Simulation summary

When a (110) slab of Ga1 In4 Sc5 (P4/mmm) (9.0 Å film) is calculated with DFT (PBEsol), the γ$_{surf}$ is 1.14 J/m^2. When Co1 Ni5 (P4/mmm) is calculated with PET-OMat-S (machine-learned potential) (remark: without LO-TO splitting), the highest-frequency Γ mode without LO–TO splitting is 285 cm-1. We ran r2SCAN+SOC on Se-site S (site 2 of 2) in 4Hb-TaSe$_2$ (1 in 32) (remark: doubtful: it includes the strain energy of another functional's geometry) and found that its substitutional energy is -0.57 eV. We ran r2SCAN+rVV10 on a neutral Hf-on-Mg antisite (site 1 of 3) in Au6 Hf1 Mg5 (P$\bar{1}$) (24-atom cell) and found that its electronic density of states near the Fermi level (within about 0.4 eV) is 0.391 states/eV per atom. When S-site Br (6-fold site) in Nb3 S4 (P6$_3$/m) (6.25% Br) is calculated with hybrid DFT (HSE06), the electronic density of states near the Fermi level (within about 0.4 eV) is 0.295 states/eV per atom. When CsCl-type YRh is calculated with DFT (r2SCAN), the Poisson's ratio from the Hill-averaged bulk and shear moduli is 0.368, the polycrystalline longitudinal sound velocity is 4.509 km s⁻¹, the S-wave velocity of the polycrystalline material is 2.057 km s⁻¹ and the θ$_D$ from elastic constants is 254.5 K. We ran DFT (PBEsol) on a (11$\bar{2}$0) slab of Ca1 Ga1 Pd1 Zn1 (R3m) (8.7 Å film) and found that its γ$_{surf}$ is 1.09 J/m^2. We ran DFT (r2SCAN) on Rh4Bi3PS4 (R3) and found that its optical absorption threshold at 10 per micron is 1.103 eV, its optical reflectivity at a wavelength of 589 nm is 50.40 %, its RI at 589 nm is 4.068, its imaginary part of the refractive index at 589 nm is 2.669, its RI at 193 nm is 1.346 and its imaginary part of the refractive index at 193 nm is 1.720. We ran DFT (r2SCAN) on Sb-site P in As5 Ga7 Sb2 (Imm2) (1 in 4) and found that its calculated largest energy gap near the Fermi level is 0.497 eV and its calculated HOMO-LUMO gap is 0.497 eV. We ran DD-r2SCANH on O-site S (next to 2 Ca and 2 Sn) in Ca3 O7 Sn2 (Cmc2$_1$) (1 in 14) and found that its calculated largest energy gap near the Fermi level is 4.567 eV and its calculated HOMO-LUMO gap is 4.567 eV. We ran PBEsol+SOC on Ni-site Pt in Ni2 O4 Si1 (Fd$\bar{3}$m) (1 in 8) and found that its total magnetization of the cell is 13.91 μB, its highest spin magnetic moment among all atomic sites is 1.555 μB and its magnitude of the largest atomic orbital magnetic moment is 0.147 μB. When the (110) surface of CuBiSF2 (Cmcm) (11.0 Å film) is calculated with DFT (PBEsol), the VBM depth below vacuum is 5.56 eV.